Simulation summary

[GGA-PBEsol] ZrV2Te4 in C2/m, monoclinic (remark: not the ground state): mean distance from the Zr site to its 8 nearest neighbours = 2.915 Å